First-principles data

Rh₁₅Cd₈TlO₃₂ (R3̄m); hybrid DFT (HSE06); calculated Eg (with SOC) 2.23 eV
ZrIn₂I₆ (P2₁/c), gap: HSE06, wavelength: 589, thickness: 500; HSE06, changed by as much as spin-orbit coupling changes PBE's; calculated Eg (with SOC) 1.77 eV
HgSn7F32 (P4/mmm); hybrid DFT (HSE06); calculated Eg (with SOC) 1.74 eV